Calculated properties

| Compound | Space group | Theory | Calculated bandgap energy [eV] |
|---|---|---|---|
| Zn2TiON2 | P63mc | r2SCAN meta-GGA | 2.68 |